DFT results

tetragonal In3NiBa (I4mm) was studied in DFT (r2SCAN), where its absorption cross section per unit volume of a small sphere in water from 400 to 700 nm equals 19 μm²/μm³ and its absorption cross section per unit volume of a small sphere in water from 700 to 1350 nm equals 6.3 μm²/μm³.
orthorhombic K2Nd(NO3)5·2H2O (Fdd2) was studied in DFT (r2SCAN), where its b-axis hole mass mh,b equals 28 m₀, its mh* along c equals 43 m₀ and its hole effective mass along [100] equals 44 m₀.